Computed values

Q: What does HSE06 give for Cu_Zr[0] in Zr2Cu2GeSiSb2 [P-4m2] (32-atom cell, chemical potentials of the pure elements) (remark: doubtful: it includes the strain energy of another functional's geometry)?
A: The energy of formation is 3.6 eV.

Task: estimate the r²SCAN+rVV10 result for Re substituting for Mn in Y2MnNi4P3 [P-4m2] (1 in 4).
Answer: substitutional energy 1.5 eV

Task: estimate the r²SCAN result for the (001) surface of Ta3Mo4 [I4/mmm] (11.2 Å film).
Answer: γ_surf 4.1 J/m²

Q: What does r²SCAN+D3(BJ) give for In3GaTe2S2 [Pm]?
A: The bulk modulus K is 27 GPa.

Q: What does PBEsol give for AgOF [C2/m]?
A: The cell volume per atom is 14 A^3/atom.

Task: estimate the HSE06 result for a (101)-oriented surface of Mg4Pd5Au [P4/mmm] (12.6 Å thick layer).
Answer: calculated band gap E_g 0.0 eV

Task: estimate the r²SCAN result for MnFe2PtNi2 [Pm].
Answer: DOS within ~0.4 eV of E_F 0.567 states/eV per atom, spin polarisation near the Fermi level -49.34 %, modulus of rigidity (Hill average) 57.88 GPa, modulus of elasticity (Hill average) 152.2 GPa, maximum site-projected spin moment 3.761 μ_B and Poisson's ratio from the Hill-averaged bulk and shear moduli 0.315

Task: estimate the r²SCAN result for the (100) surface of VGe2 [I4/mmm] (6.5 Å film).
Answer: γ_surf 1.8 J/m²